{"formula": "Y2TaNbO8", "sg": "P2/c", "case": "2 + 2 superlattice", "xc": "r²SCAN", "strong-absorption edge at α = 10 × 10⁴ cm⁻¹ [eV]": 4.695, "reflectivity R(λ = 589 nm) [%]": 14.15, "n at 589 nm": 2.206, "k at 589 nm": 0.000, "n at 193 nm": 2.425, "k at 193 nm": 0.905}